First-principles data

r2SCAN run on FeNb₄C₂S₄ (P2/m, monoclinic) finished: per-atom electron population of the occupied Fe(3d) states = 6.5, occupied Fe 3d band centre relative to E_F = -3.18 eV, per-atom electron population of the occupied Nb(4d) states = 4.0, per-atom electron population of the occupied C(2p) states = 3.2, occupied C 2p band centre relative to E_F = -4.68 eV, per-atom electron population of the occupied S(3p) states = 4.6